Calculated properties

Cs3Co2O5 (Pm) was studied in r²SCAN+U, where its decomposition energy (negative if stable) equals 20 meV/atom. Na2Pd2O3 (P-1) was studied in r2SCAN meta-GGA, where its decomposition energy (negative if stable) equals 37 meV/atom.